Computed values

WC run on FeGeRhRu in F-43m (remark: doubtful: it includes the strain energy of another functional's geometry) finished: energy of formation = -0.23 eV/atom
PBEsol run on In2MgP2 in P63/mmc finished: energy of formation = -0.29 eV/atom
r²SCAN run on AuMg2N in R3m finished: energy of formation = -0.71 eV/atom
PBEsol run on MgCuAl in Cmcm finished: energy of formation = -0.14 eV/atom
r2SCAN+D3(BJ)-ATM run on BaCaO2 in P63/mmc finished: energy of formation = -2.98 eV/atom
r²SCAN run on Ta2NbWAg2 in Cmmm finished: energy of formation = 0.32 eV/atom
RPA@r2SCAN run on ordered Ga0.25Al0.75N in R-3m finished: energy of formation = -1.12 eV/atom
r²SCAN run on Cs2Se3Sn in Cmcm finished: energy of formation = -1.05 eV/atom